Within DFT-PBEsol, Ir substituting for Pt (site 1 of 3) in PtS in P42/m (1 in 16) (remark: doubtful: the moment doesn't fit the electron count, so bands are partly filled on this k-mesh) is found to have a net spin magnetisation per cell of 0.662 μB and a largest local magnetic moment (spin contribution) of 0.281 μB.
Within SG4, CuNi2Te2S4 in Cm, No. 8 (remark: doubtful: it includes the strain energy of another functional's geometry) is found to have a ΔH_mix relative to Ni2CuTe6 (C2/m) and Ni2CuS6 (C2/m) of 28.52 meV/atom.